DFT results

When NaSr2InBr6 (R3) is calculated with r²SCAN+D3(BJ)-ATM, the E_f is -2.1 eV per atom.

When Y3RuAu2 (P4/mmm) is calculated with r2SCAN meta-GGA, the E_f is -0.8 eV per atom.